Computed values

W(110)-(2×1)-O (0.5 ML, threefold hollow sites), RuO4 adsorbed, lateral cell area: 1.13 nm²; r2SCAN+rVV10 (remark: a bond of the adsorbed molecule is much longer than in the gas; includes a rearrangement of the surface); d(O_ads–W_surf), shortest 2.06 Å; d(Ru_ads–W_surf), shortest 2.80 Å; largest relative Ru–O bond length change (elongation) in the adsorbed molecule 25 %; Bader charge of the adsorbate -2.48 e